β-trisilicon tetranitride, (0001) surface plane, film 5.8 angstroms in thickness | PBE (remark: doubtful: it includes the strain energy of another functional's geometry) | surface energy: 2.6 J/m² [experiment: Si3N4 (phase not stated): mean surface energy 1.8 J/m² (clean powder surface)]
IrTiSi2 in Pmc2_1, #26, (010) surface plane, film 9.3 angstroms in thickness | r2SCAN (remark: doubtful: it includes the strain energy of another functional's geometry) | surface energy: 1.6 J/m²
FeCo in Cmmm, #65, (010) surface plane, film 6.0 angstroms in thickness | LDA (remark: doubtful: it includes the strain energy of another functional's geometry) | surface energy: 2.9 J/m²
AuIn in P4/mmm, (110) surface, 8.0 Å film | r2SCAN (remark: doubtful: it includes the strain energy of another functional's geometry) | surface energy: 0.5 J/m²